With HISS, we obtain for an O vacancy with added N near the interface of amorphous Al2O3 on amorphous InGaZn4O7 (0.1 Å into the amorphous Al2O3 from interface 1) (remark: one site in one model; shallow levels aren't counted; includes a wider rearrangement of the stack) a most stable defect charge state with the Fermi energy at the amorphous InGaZn₄O₇ valence-band edge of 3 e and an equilibrium charge state at E_F = E_C in a-InGaZn₄O₇ of -1 e. Calculations on an O vacancy with 2 of its neighboring O swapped for 2 N, near the a-HfO₂/a-InGaZn₄O₇ interface (0.6 Å into the a-InGaZn₄O₇ from interface 1) with TASK (remark: one site in one model; shallow levels aren't counted; the defect moves or rebonds away from this site; includes a wider rearrangement of the stack) yield a most stable defect charge state with the Fermi energy at the amorphous InGaZn₄O₇ valence-band edge of 2 e and an equilibrium charge state at E_F = E_C in a-InGaZn₄O₇ of 0.00 e.